Simulation summary

* O2 adsorbed on Ge(111), with one Cl on each top Ge atom, coverage 0.80 per nm², intact: r2SCAN+rVV10 adsorption-induced deformation energy of the surface 0.00 eV, adsorbate deformation energy 0.00 eV, adsorbate-surface interaction energy E<sub>int</sub> at the adsorbed geometry -0.09 eV, nonlocal dispersion contribution to the adsorption energy -0.06 eV, ΔZPE_ads 0.01 eV, harmonic wavenumber of the highest-frequency adsorbate mode 1623 cm⁻¹
* SiMe3(NHSiMe3) adsorbed on bare In0.5Ga0.5As(110), intact molecule, surface coverage 0.51 nm^-2: r2SCAN+rVV10 (remark: the alloy is an ordered stand-in) adsorption-induced deformation energy of the surface 0.27 eV, adsorbate deformation energy 0.50 eV, adsorbate-surface interaction energy E<sub>int</sub> at the adsorbed geometry -1.69 eV, nonlocal dispersion contribution to the adsorption energy -0.61 eV